Calculated properties

We ran PBEsol on HSE06 geometries on the Al–N complex (Al_Ga–N_i) in gallium nitride (charge 0, spin 1/2, about C1 symmetry, nucleus: Ga with 4 N at 1.89 to 1.94 Å, 2.78 Å from the atom with the most spin) (remark: the isotropic part lacks core polarization) and found that its isotropic hyperfine parameter a(⁶⁹Ga) is 80.5 MHz and its anisotropic part (A∥ − a_iso)/2 of the ⁶⁹Ga hyperfine interaction is 12.3 MHz.